{"formula": "tetragonal La2Zn2In", "sg": "P4/mbm, #127", "xc": "N12", "density of states within about 0.2 eV of the Fermi level [states/eV per atom]": 0.962}
{"formula": "rhombohedral Ti4MoC5", "sg": "R-3m, #166", "case": "point defect N_C (site 1 of 3), substituted fraction x = 1/20", "xc": "MACE-MPA-0 (machine-learned potential)", "substitution energy [eV]": -2.00}
{"formula": "CdInSbSe", "sg": "R3m", "case": "(11-20) surface, 13.4 Å film", "xc": "LAK", "remark": "doubtful: it includes the strain energy of another functional's geometry", "surface energy [J/m2]": 0.36}
{"formula": "CsMnVCl6", "sg": "P312", "case": "neutral V interstitial, 27-atom cell, from the pure elements", "xc": "r²SCAN", "remark": "doubtful: the run may have ended in a false, metastable or unconverged electronic or spin state", "formation energy [eV]": -1.18}
{"formula": "Sr8Cd2In2SnSi3", "sg": "Fmm2", "xc": "LDA", "remark": "doubtful: it includes the strain energy of another functional's geometry", "energy of mixing from Sr4CdInSi2 and Sr4CdInSn2 in the Pmm2 structure [meV/atom]": 5.871}
{"formula": "MoCr4", "sg": "I4/m", "case": "(100) surface, 16.1 Å film", "xc": "LDA", "density of states within about 0.2 eV of the Fermi level [states/eV per atom]": 0.931}
{"formula": "monoclinic Ga4NP2As", "sg": "Pm, #6", "case": "neutral point defect v_P (site 1 of 2), 32-site supercell, all Δμ = 0 relative to the elemental phases", "xc": "PET-OMAD-S (machine-learned potential)", "formation energy [eV]": 2.17}
{"formula": "monoclinic Sc8Ir4ZnIn", "sg": "C2/m, #12", "xc": "r²SCAN", "density of states within about 0.4 eV of the Fermi level [states/eV per atom]": 0.592, "energy of mixing from Sc4Ir2In and Sc4Ir2Zn in the R-3m structure [meV/atom]": 6.210}
{"formula": "rhombohedral Sc8As3Te4S", "sg": "R-3m, #166", "case": "neutral point defect H_i, 32-site supercell", "xc": "PBEsol", "density of states within about 0.4 eV of the Fermi level [states/eV per atom]": 0.427}
{"formula": "Cs4BeAs2", "sg": "R-3m", "xc": "PBE0+SOC", "elastic constant C44 [GPa]": 4.37, "highest zone-centre vibration of the computed cell [cm⁻¹]": 773.1, "Poisson's ratio (Hill average)": 0.303, "longitudinal speed of sound in a polycrystal [km/s]": 2.392, "transverse speed of sound in a polycrystal [km/s]": 1.272, "elastic Debye temperature [K]": 120.2}
{"formula": "chalcopyrite ZnSnAs2", "sg": "I-42d, #122", "xc": "LMBJ", "calculated widest gap near the Fermi level [eV]": 0.722, "calculated gap between filled and empty levels [eV]": 0.722, "measured": "band gap = 0.7 eV"}
{"formula": "tetragonal MnAuAg", "sg": "I4mm, #107", "case": "(100) facet, film thickness 5.0 Å", "xc": "PBEsol", "surface energy [J/m2]": 1.56}
{"formula": "monoclinic NaZr2VF11", "sg": "C2/m, #12", "case": "point defect Cl_F (site 4 of 5), substituted fraction x = 1/22", "xc": "rMS-RPBEl", "calculated widest gap near the Fermi level [eV]": 3.717, "calculated gap between filled and empty levels [eV]": 1.260}
{"formula": "InAlO3", "sg": "R3c", "case": "(11-20) surface, 10.3 Å film", "xc": "HISS", "calculated smallest direct gap [eV]": 4.387}
{"formula": "hexagonal Zr4AsN2S", "sg": "P-6m2, #187", "case": "(11-20) facet, film thickness 6.8 Å", "xc": "r²SCAN", "mean distance to the nearest neighbour [Å]": 2.305, "distance between the film's outermost nuclei [Å]": 5.817, "shortest distance between two atoms [Å]": 2.157}
{"formula": "orthorhombic Ag3InSn2", "sg": "Cmcm, #63", "xc": "HSE06", "calculated band gap [eV]": 0.00}